Mg2Sc3Ag3 (space group P-1, No. 2), neutral antisite Ag on the Mg sublattice, 32-atom host supercell by WC => density of states within about 0.4 eV of the Fermi level 0.875 states/eV per atom
Ag2O3 (disilver trioxide) (space group Fdd2, No. 43), Hf at the Ag position, substitution level 1/12 by HSE06 => substitution energy -10.40 eV
SnPbSb2O4Cl2 (space group Amm2, No. 38) by LDA (remark: doubtful: it includes the strain energy of another functional's geometry) => formation energy -1.53 eV per atom
Ga5AlN3P3 (space group Cm, No. 8), neutral interstitial H atom, 36-atom host supercell by PBEsol => density of states within about 0.4 eV of the Fermi level 0.087 states/eV per atom
La2NiAl4Ge2(100) slab (space group I4/mmm, No. 139), film 6.3 angstroms in thickness by HISS+SOC => computed band gap 0.00 eV
MnPdNi4 (space group P4mm, No. 99) by r2SCAN => volume 11.9 Å³ per atom
Mn3Co3Si2(11-20) slab (space group R3m, No. 160), film 3.9 angstroms in thickness by PBEsol (remark: doubtful: the cells may be in different spin or electronic states, so their differences needn't come from the stated change) => work function 4.40 eV
La8Al2Ge (space group C2/m, No. 12) by PBEsol => density of states within about 0.4 eV of the Fermi level 1.097 states/eV per atom
Mg2La3Ag (space group P4/mmm, No. 123) by HSE06 => density of states within about 0.4 eV of the Fermi level 0.828 states/eV per atom
AuSn2Sb (space group R-3m), neutral Sb-on-Au antisite, 28-atom cell, from the pure elements by r2SCAN (remark: doubtful) => formation energy 0.34 eV
ordered RhAs0.5Sb0.5(001) slab (space group P2_1/c, No. 14), film 5.8 angstroms in thickness by PBEsol => surface energy 1.66 J/m²
Cd5ZnS6 (space group R3, No. 146), neutral vacancy on the Cd sublattice (site 3 of 3), 24-atom host supercell by HSE06 (remark: doubtful: the moment doesn't fit the electron count, so bands are partly filled on this k-mesh) => computed widest gap near the Fermi level 1.939 eV, computed gap between filled and empty levels 0.000 eV, net spin moment of the cell 1.016 μB, largest spin moment on one atom 0.273 μB
LaGaSe2 (space group C2), neutral Ga vacancy, 32-atom cell, from the pure elements by LDA (remark: doubtful: it includes the strain energy of another functional's geometry) => formation energy 0.90 eV
MgYAgCu (space group F-43m), neutral Ag vacancy, 32-atom cell, from the pure elements by r2SCAN => formation energy 0.65 eV
LaY2In(100) slab (space group I-4m2, No. 119), film 4.8 angstroms in thickness by r2SCAN => surface energy 0.79 J/m²
GeSeTe (space group P3m1, No. 156), two-dimensional (2D) nanosheet, 2-layer stack by r2SCAN+rVV10 => density of states within about 0.2 eV of the Fermi level 0.507 states/eV per atom